SnRa$_2$ (Fm-3m), (311)-oriented surface, 10.2 Å film by r2SCAN+SOC -> surface energy σ 0.55 J m-2